First-principles data

## YPdGa (space group Pnma), at the r2SCAN equilibrium geometry, lattice constants ordered b < a < c
r2SCAN+SOC + Boltzmann transport with a constant mean free path results
remark: the same calculation in r2SCAN missed its lab check
ordinary weak-field Hall coefficient at 295 K (negative if electron-like) (field along a): -1.10 ×10⁻¹⁰ m³/C
ordinary weak-field Hall coefficient at 295 K (negative if electron-like) (field along b): -1.95 ×10⁻¹⁰ m³/C
ordinary weak-field Hall coefficient at 295 K (negative if electron-like) (field along c): -0.205 ×10⁻¹⁰ m³/C
ordinary weak-field Hall coefficient at 295 K (negative if electron-like) (averaged over directions): -1.08 ×10⁻¹⁰ m³/C

## stack of α-In2Se3 (fourfold side up), α-In2Se3 (fourfold side down) and α-In2Se3 (fourfold side down) (bottom to top) in AcBbA BaAcB AbBcA stacking, stacking listed bottom to top, anions in uppercase
rev-vdW-DF2 results
remark: not checked against measurements; rough, as the gap is nearly or fully closed
mean electrostatic potential at layer 2's atoms minus layer 1's (from the bottom): 166.1 mV
mean electrostatic potential at layer 3's atoms minus layer 2's (from the bottom): -764.7 mV